DFT results

## sodium tellurate(IV) [#28], (100) surface plane, 10.6 Å thick film
DFT-PBE results
ionization energy: 4.15 eV

## aluminium nitride, (110) film, about 11 Å thick, with scandium in place of the outermost aluminum
DFT-PBE results
ionization energy: 3.39 eV